Simulation summary

With revPBE, we obtain for hexagonal SnMg$_{2}$ in P6$_{3}$/mmc, No. 194 (on the lattice of Ti2Sn) (remark: doubtful) a density of states within about 0.2 eV of the Fermi level of 0.237 states/eV per atom.

With DFT (PBE), we obtain for Pb2GeSi5 in Cmm2 a density of states within about 0.2 eV of the Fermi level of 0.070 states/eV per atom.

With DFT (PBE), we obtain for BiSb in F-43m a density of states within about 0.2 eV of the Fermi level of 0.510 states/eV per atom and a mean Fermi velocity of 5.608 10⁵ m/s.

Calculations on L12 FePd$_{3}$ (+2.4% biaxial strain in the (001) plane) with DFT (PBEsol) yield a density of states within about 0.2 eV of the Fermi level of 0.867 states/eV per atom, a mean Fermi velocity of 3.051 10⁵ m/s, a spin polarisation near the Fermi level of -43.81 % and a largest spin moment on one atom of 3.247 μB. In the lab, unstrained FePd3 (Cu3Au type, Pm-3m) shows an ordered moment of 2.86 μB (for Fe).